Simulation summary

When GaB$_5$N$_3$P$_3$ (P3m1) (at 3 gigapascals) is calculated with LDA, the density of states within about 0.4 eV of the Fermi level is 0.102 states/eV per atom. When Sn$_3$ZnO$_4$ (Fmm2) is calculated with r²SCAN+D3(BJ)-ATM, the formation energy is -1.34 eV/atom. We ran MS2 on B2 MnZn (Pm-3m) and found that its density of states within about 0.4 eV of the Fermi level is 0.445 states/eV per atom and its largest spin moment on one atom is 3.676 μB. Experimentally, Mn0.50Zn0.50 (alloy, β1, CsCl type, Pm-3m) has an ordered moment of 3.4 μB (for Mn, canted, total Mn moment, neutron diffraction). We ran MACE-MPA-0 (machine-learned potential) on Hg4SSe2Te (P3m1) and found that its formation energy is -0.17 eV/atom.